DFT results

When a sheet of Sn<sub>3</sub>GeTe<sub>3</sub>SSe<sub>4</sub> is calculated with r²SCAN (remark: doubtful: it includes the strain energy of another functional's geometry), the ΔE<sub>mix</sub> vs. isostructural 2D Sn<sub>3</sub>GeS<sub>4</sub>Se<sub>4</sub> and 2D Sn<sub>3</sub>GeTe<sub>4</sub>Se<sub>4</sub> is 8.616 meV per atom.